Computed values

| Crystal | Space group | Case | expt. | Theory | Remark | Result |
|---|---|---|---|---|---|---|
| Al₆RbSi₂F₂₇ | P6̄m2, no. 187 | - | - | r2SCAN | - | magnetic moment 0.00 μB/atom |
| ZrBaGe₃O₉ | P6̄c2, no. 188 | - | - | HSE06 | - | calculated smallest direct band-gap energy Eg,dir 5.67 eV; calculated band gap including spin-orbit coupling 5.55 eV |
| ScFe4Co3 | P4/mmm | - | - | r2SCAN | - | atomic volume 12.7 Å3/atom |
| Gd2Pd2O7 | P21 | (012) surface | - | r2SCAN | may be polar | γ_surf 1.39 J/m2 |
| MoNbN₃ | Cmcm, no. 63 | (0 4 1) surface plane | - | r2SCAN | - | γ_surf 1.37 J/m2 |
| TaS | R-3m | - | TaS (phase not stated): density 9.2 g/cm³ | r2SCAN+rVV10 | - | crystallographic density Dx 9.29 g/cc; ΔE vs. competing phases 125 meV atom⁻¹; crystal binding energy relative to isolated atoms 6.65 eV per atom; total DOS at the Fermi energy 0.25 per eV per atom |
| Sn5(PO4)6 | R3 | - | - | r2SCAN | - | atomic volume 13.4 Å3/atom |
| thiospinel Ir₂CuS₄ | Fd3̄m, no. 227 | (1 1 1) surface plane | - | r2SCAN+rVV10 | - | work function φ 4.95 eV |
| In₃Au₇Pd₈ | Amm2, no. 38 | (1 1 9) surface plane | - | r2SCAN | on the first side of (119), next to Au and Pd | DFT-r2SCAN energy of side-by-side H₂ dissociation products -0.73 eV |
| Ba3Ga3Sn2SbO14 | P321 | - | - | r2SCAN | - | hydrogenic donor ionization energy ED 56.6 meV; aB* of a hydrogen-like donor 11.2 Å; static dielectric constant for point-charge screening 11.7 |
| In₂Rb₆NHS₅ | P1, no. 1 | - | - | r2SCAN+rVV10 | - | hole self-trapping energy 0.68 eV; energy of the self-trapped hole level above the valence band maximum 1.44 eV |
| TaO | C2/m | (101) surface | - | r2SCAN | - | γ_surf 1.40 J/m2 |
| SnCaNaON | R3m, no. 160 | - | - | r2SCAN+rVV10 | - | shear modulus of elasticity 35 GPa; Young's modulus of elasticity 88 GPa |
| MgBa₂Ge₂O₇ | P4̄2₁m, no. 113 | carriers: electrons | - | HSE06 | - | smallest HSE06 direct gap between the first and second conduction bands near the band edge (up to 5 eV) 1.86 eV |
| MnPd4 | I4/m | - | - | r2SCAN | - | formation energy per atom -0.29 eV per atom |
| CdMgTe₂ | R3m, no. 160 | - | - | HSE06+D3 | - | formation energy per atom -0.72 eV per atom |
| W₁₇RuNbS₃₅ | P3m1, no. 156 | - | - | r2SCAN+rVV10 | - | atomic volume 17.9 Å3/atom |
| YAu3Zn2 | P-3m1 | - | - | r2SCAN | - | crystallographic density Dx 12.11 g/cc; ΔE vs. competing phases 16 meV atom⁻¹; crystal binding energy relative to isolated atoms 3.45 eV per atom; total DOS at the Fermi energy 0.36 per eV per atom |
| SO2 | Aea2 | - | - | r2SCAN | - | magnetic moment 0.00 μB/atom |
| ScAsO₃ | R3̄, no. 148 | - | - | r2SCAN+rVV10 | - | layer exfoliation energy 14.4 meV Å⁻² |
| Ga₃ScN₄ | Cmc2₁, no. 36 | - | - | HSE06 | - | atomic volume 12.1 Å3/atom |
| orthorhombic NiYO₃ perovskite | - | (1 0 0) surface plane | - | r2SCAN | - | γ_surf 1.59 J/m2 |
| YLa₄ON₄ | R3̄m, no. 166 | (101̄7) surface plane | - | r2SCAN+rVV10 | - | γ_surf 1.07 J/m2 |
| WSn₂O₅ | Cmcm, no. 63 | - | - | PBEsol | - | atomic volume 17.4 Å3/atom |